* α-cristobalite SiO2(101) with 4.9 single silanols per nm², band of the Si-O stretch of OH bonded to Si (mixed with the bend of OH bonded to Si; motion of the slab's own bonds; one mode per cell) at the reacting site before the step O-Hf(OMe)3* + H2S → O-Hf(OMe)2(SH)* + MeOH (earlier: Hf(OMe)4 monomer binds at O-H and loses OMe as MeOH), 1.6 nm² cell: rev-vdW-DF2 (remark: not checked against measurements) infrared intensity per cell for polarization perpendicular to the surface 0.0 km/mol